At the optB88-vdW//rev-vdW-DF2 level, CH2(ads) on Ru(0001) at a preadsorbed p-cymene coverage of 0.6 nm⁻² (1.59 nm² cell, cymene: p-cymene) (remark: the same calculation in rev-vdW-DF2 missed its lab check on clean surfaces; the clean surface's cell may differ in width) shows an E_ads − E_ads(clean surface), positive if weaker of 0.05 eV. According to rev-vdW-DF2, CH3 adsorbed on Mo(321) precovered with 1.8 acac per nm² (1.67 nm² cell, acac: acetylacetonate) (remark: this method missed its lab check on clean surfaces; the layer has a lower arrangement that the search missed; the clean surface's cell may differ in width) has an E_ads − E_ads(clean surface), positive if weaker of 0.02 eV. At the optB88-vdW//rev-vdW-DF2 level, atomic H coadsorbed with 5.0 preadsorbed CH3C per nm² on Ir(111) (1.61 nm² surface supercell) (remark: the same calculation in rev-vdW-DF2 missed its lab check on clean surfaces; the clean surface's cell may differ in width) shows an E_ads − E_ads(clean surface), positive if weaker of 0.05 eV.